Computed values

Task: estimate the DFT-r2SCAN result for CuInSnS$_{4}$ (space group I-4) (remark: doubtful).
Answer: static dielectric constant ε$_{0}$ 10.0

Task: estimate the DFT-PBEsol result for layered lithium niobite (+1% biaxial strain in the (10-10) plane).
Answer: static dielectric constant ε$_{0}$ 15.6

Q: What does DFT-PBEsol give for Ba3PbZr2O9 (space group P-3m1)?
A: The static dielectric constant ε$_{0}$ is 55.3.

Q: What does DFT-r2SCAN give for NaIBr$_{2}$ (space group C2/m)?
A: The static dielectric constant ε$_{0}$ is 7.9.